Simulation summary

We ran r²SCAN on Mo solute at the fcc Cu Σ3 (111)[1-10] STGB (coherent twin) (1.51 solute atoms/nm²) (remark: this method missed its lab check; the solute's site lies off the boundary plane) and found that its impurity segregation energy at its preferred segregation site, relative to its preferred site in bulk copper (negative if bound) is -0.02 eV.
When Mn diffusion along the coincidence interface of Cu(111) with β-Si3N4(0001) (9:1 supercell match, relative rotation 0°, with the strain (-0.3% and -0.3%) applied to Si3N4) is calculated with PBEsol (remark: the same calculation in r2SCAN missed its lab check; an idealized interface), the E_seg relative to the most stable bulk Cu site (negative = bound) is -0.27 eV.